Calculated properties

Task: estimate the HSEsol result for a 2D form of HfVSnS₆ [Cm] (2-layer stack).
Answer: largest spin moment on one atom 1.098 μB

Task: estimate the DFT (r2SCAN) result for the (1 1 0) face of TiMnCoGe [F4̄3m] (6.1 Å thick) (remark: doubtful).
Answer: largest spin moment on one atom 3.617 μB

Q: What does hybrid DFT (HSE06) give for the (110) surface of VSnO4 [I41md] (4.6 Å film)?
A: The largest spin moment on one atom is 0.802 μB.

Task: estimate the HSE03 result for a Zr dopant on a vanadium site (Zr(V)) in paramontroseite VO₂ (1-in-8 replacement) (remark: doubtful: the cells may differ in a second way, such as a distortion that only some of them made, so their differences needn't come from the stated change).
Answer: largest spin moment on one atom 1.094 μB

Q: What does DFT (PBEsol) give for cryolite-type Na₃FeF₆?
A: The largest spin moment on one atom is 4.038 μB.

Task: estimate the MS-PBEl result for H₆CoN₂Cl₂ [Imma].
Answer: largest spin moment on one atom 0.928 μB

Task: estimate the DFT (r2SCAN) result for a Pt dopant on a Si site (Pt(Si)) in SiC₂N₄ [Pn3̄m] (1-in-8 replacement) (remark: doubtful).
Answer: largest spin moment on one atom 1.500 μB

Task: estimate the HLE16 result for a Co dopant on a Pd site (Co(Pd)) in Fr₂PdBr₆ [Fm3̄m] (1-in-4 replacement) (remark: doubtful).
Answer: largest spin moment on one atom 1.374 μB